Calculated properties

We ran PET-OMat-S (machine-learned potential) on trigonal ordered HgS0.5Se0.5 [P3m1, trigonal] (ε_biax = -1.5% in the (0001) plane) (remark: without LO-TO splitting) and found that its highest zone-center phonon frequency is 231 cm⁻¹. When monoclinic Ni3Fe2Mn [P2/m, monoclinic] is calculated with LDA, the net magnetic moment is 1.6 μB per atom.